First-principles data

Calculations on a surface Si atom (bonded to 2 Si and 4 Ti, and to Si of the adsorbate; 0.1 Å above the adsorbate-free surface's top heavy atom) beside reacted SiHCl3 (split into Cl2HSi (on Si and Ti) and Cl (on Ti)) on bare, unpassivated (001) surface of the C54 polymorph of TiSi$_2$ (coverage 0.64 per nm²) with r2SCAN ΔSCF on r2SCAN+rVV10 geometries (remark: its lab check passed, but had no case like this; the thin slab distorts; the surface is metastable, as it has a lower form; other products may be lower) yield a Si 2p3/2 binding energy (referenced to the Fermi level, calibrated to one measured line) of 99.37 eV, an E$_B$(Si 2p3/2) − E$_B$(substrate Si 2p3/2) of 0.40 eV, an initial-state term of ΔE$_B$(Si 2p3/2) relative to the substrate line of 0.38 eV and a ΔBE_final(Si 2p3/2) vs. substrate peak of 0.02 eV.
With HSE06 ΔSCF on r2SCAN+rVV10 geometries, we obtain for a surface Si atom (bonded to 3 Si, and to Si of the adsorbate; 0.2 Å below the adsorbate-free surface's top heavy atom) beside reacted SiMe3(OH) (split into C3H9Si (on Si) and OH (on Si)) on adsorbate-free Si(100) with buckled Si-Si dimers in a p(2×2) arrangement (coverage 0.85 per nm²) (remark: its lab check passed, but had no case like this; other products may be lower) an E$_B$(Si 2p3/2) (adsorbate-free surface E$_{vac}$ = 0, calibrated to one experimental line) of 104.20 eV and an E$_B$(Si 2p3/2) − E$_B$(substrate Si 2p3/2) of -0.09 eV.
Calculations on a Si atom (in C4H12NSi; bonded to 2 C and N, and to O of the surface) of the adsorbed product of the step SiMe2(NMe2)2 → SiMe2(NMe2)* + NMe2* on pristine α-Al$_2$O$_3$(0001) (coverage 0.73 per nm²) with r2SCAN ΔSCF on r2SCAN+rVV10 geometries (remark: its lab check passed, but had no case like this; the product may have lower forms) yield an E$_B$(Si 2p3/2) (adsorbate-free surface E$_{vac}$ = 0, calibrated to one experimental line) of 106.64 eV.
Calculations on a Si atom (in C4H13N2Si; bonded to H and 2 N, and to O of the surface) of the adsorbed product of the step O-H* + SiH(NMe2)3 → O-SiH(NMe2)2* + HNMe2 on α-cristobalite SiO$_2$(101) surface with 4.9 single silanol groups per nm² (coverage 0.61 per nm²) with HSE06 ΔSCF on r2SCAN+rVV10 geometries (remark: its lab check passed, but had no case like this; the product may have lower forms) yield an E$_B$(Si 2p3/2) (adsorbate-free surface E$_{vac}$ = 0, calibrated to one experimental line) of 107.34 eV and an E$_B$(Si 2p3/2) − E$_B$(substrate Si 2p3/2) of -1.35 eV.
Calculations on a surface Si atom (bonded to 3 N, and to O of the adsorbate; 0.2 Å below the adsorbate-free surface's top heavy atom) beside reacted EtOH (split into C2H5O (on Si) and H (on N)) on adsorbate-free β-Si$_3$N$_4$(0001) (coverage 0.67 per nm²) with HSE06 ΔSCF on r2SCAN+rVV10 geometries (remark: its lab check passed, but had no case like this; the surface is metastable, as it has a lower form; other products may be lower) yield an E$_B$(Si 2p3/2) (adsorbate-free surface E$_{vac}$ = 0, calibrated to one experimental line) of 107.28 eV and an E$_B$(Si 2p3/2) − E$_B$(substrate Si 2p3/2) of 0.47 eV.
Calculations on a surface Si atom (bonded to H, 3 Co and 3 Si; 0.1 Å below the adsorbate-free surface's top heavy atom) beside reacted SiH3(NiPr2) (split into C6H16NSi (on Co and Si) and H (on Co and Si)) on clean CoSi$_2$(111) surface with Si–Co–Si trilayer termination (coverage 0.91 per nm²) with PBEsol ΔSCF on r2SCAN+rVV10 geometries (remark: its lab check passed, but had no case like this; other products may be lower) yield a Si 2p3/2 binding energy (referenced to the Fermi level, calibrated to one measured line) of 99.29 eV and an E$_B$(Si 2p3/2) − E$_B$(substrate Si 2p3/2) of -0.29 eV.
With r2SCAN ΔSCF on r2SCAN+rVV10 geometries, we obtain for a Si atom (in C2H6ClSi; bonded to 2 C and Cl, and to Ir of the surface) of reacted SiMe2Cl2 (split into C2H6ClSi (on Ir) and Cl (on Ir)) on clean Ir(111) surface (coverage 0.98 per nm²) (remark: its lab check passed, but had no case like this; other products may be lower) a Si 2p3/2 binding energy (referenced to the Fermi level, calibrated to one measured line) of 99.98 eV.
With r2SCAN ΔSCF on r2SCAN+rVV10 geometries, we obtain for a Si atom (bonded to 3 H and N; Si-N 1.74 Å) of intact adsorbed trisilylamine on bare amorphous InGaZnO4 (coverage 0.86 per nm²) (remark: its lab check passed, but had no case like this; one small patch, and a learned potential made the glass; at best metastable, as a reacted form is lower) an E$_B$(Si 2p3/2) (adsorbate-free surface E$_{vac}$ = 0, calibrated to one experimental line) of 106.98 eV.
With PBEsol ΔSCF on r2SCAN+rVV10 geometries, we obtain for a surface Si atom (bonded to 4 Ni and Si, and to Cl of the adsorbate; 0.1 Å above the adsorbate-free surface's top heavy atom) beside reacted HCl (split into Cl (on Si) and H (on Si)) on bare, unpassivated NiSi(010) (space group No. 62, Pnma setting, b shortest) (coverage 0.89 per nm²) (remark: its lab check passed, but had no case like this; the thin slab distorts; the surface is metastable, as it has a lower form; other products may be lower) a Si 2p3/2 binding energy (referenced to the Fermi level, calibrated to one measured line) of 100.00 eV and an E$_B$(Si 2p3/2) − E$_B$(substrate Si 2p3/2) of 0.23 eV.
With HSE06 ΔSCF on r2SCAN+rVV10 geometries, we obtain for a surface Si atom (bonded to 3 C, and to O of the adsorbate; level with the adsorbate-free surface's top heavy atom; one of 2 alike) beside reacted O2 (split into 2 × OH (with H from the slab, on Si)) on 4H-SiC(0001), with one H on each top Si atom (coverage 1.02 per nm²) (remark: other products may be lower) an E$_B$(Si 2p3/2) (adsorbate-free surface E$_{vac}$ = 0, calibrated to one experimental line) of 105.94 eV and an E$_B$(Si 2p3/2) − E$_B$(substrate Si 2p3/2) of 0.30 eV.
Calculations on a Si atom (bonded to 3 H and N, and to O of the surface) of intact adsorbed SiH3(NiPr2) on hydroxylated (-111) surface of monoclinic HfO$_2$ with 2.3 terminal and 2.3 bridging OH groups per nm² (coverage 0.76 per nm²) with HSE06 ΔSCF on r2SCAN+rVV10 geometries (remark: its lab check passed, but had no case like this) yield an E$_B$(Si 2p3/2) (adsorbate-free surface E$_{vac}$ = 0, calibrated to one experimental line) of 105.98 eV.
Calculations on a Si atom (in ISi; bonded to I, and to 3 Cu of the surface) of reacted SiI4 (split into ISi (on Cu) and 3 × I (on Cu)) on clean Cu(111) surface (coverage 1.14 per nm²) with r2SCAN ΔSCF on r2SCAN+rVV10 geometries (remark: its lab check passed, but had no case like this; other products may be lower) yield a Si 2p3/2 binding energy (referenced to the Fermi level, calibrated to one measured line) of 99.36 eV.